{"formula": "amorphous InGaZnO4 quenched at 3 K/ps", "case": "nearest metal to an H on metal at interstitial H (charge -1)", "xc": "LAK ΔSCF on r2SCAN geometries", "remark": "not checked against measurements; a learned potential made the glass; most sites include a lasting rearrangement of the glass; most sites probably have a lower form", "In 3d ΔBE spread (1σ over the 8 selected sites that are In) [eV]": 0.30}
{"formula": "amorphous indium gallium zinc oxide with an atomic ratio of In:Ga:Zn = 1:3:2", "case": "metal with a share of the trapped electrons at interstitial H (charge -1; with two electrons trapped on metals)", "xc": "LAK ΔSCF on r2SCAN geometries", "remark": "not checked against measurements; a learned potential made the glass; some sites may ionize in a larger cell; some sites include a lasting rearrangement of the glass; most sites are probably less stable than at charge +1", "In 3d ΔBE spread (1σ over the 27 selected sites that are In) [eV]": 0.30}
{"formula": "amorphous indium gallium zinc oxide with an atomic ratio of In:Ga:Zn = 2:3:1", "case": "metal atom (of those within 4 Å) whose 1s level changes most at interstitial H (charge +1)", "xc": "r2SCAN ΔSCF", "remark": "not checked against measurements; a learned potential made the glass; some sites aren't minima in HSE06; some sites include a lasting rearrangement of the glass", "In 3d ΔBE spread (1σ over the 12 selected sites that are In) [eV]": 0.20}
{"formula": "amorphous In-Ga-Zn oxide (In:Ga:Zn = 2:1:1)", "case": "metal atom (of those within 4 Å) whose 1s level changes most at an O vacancy (charge +2)", "xc": "LAK ΔSCF on r2SCAN geometries", "remark": "not checked against measurements; a learned potential made the glass; some sites include a lasting rearrangement of the glass", "In 3d ΔBE spread (1σ over the 17 selected sites that are In) [eV]": 0.38}